With r2SCAN+rVV10, we obtain for Cmcm CaAg(010) on P42/mnm RuO2(110) a work of separation of 2.93 J/m², a shortest distance across of 2.16 Å and a contact potential of -2.82 eV.